DFT results

[DFT (PBEsol)] α-cristobalite SiO2(101) surface with 4.9 single silanol groups per nm², band of the torsion of OH bonded to Si (one mode per cell) at the reacting site after the step B-O-H* + HfCl4 → B-O-HfCl3* + HCl (earlier: BCl3 binds at O-H and loses Cl as HCl, then H2O replaces the grafted group's Cl with OH, releasing HCl (twice)), 1.6 nm² cell (remark: such values missed their lab check in r2SCAN+rVV10; the product may have lower forms): ω_harm = 823 cm⁻¹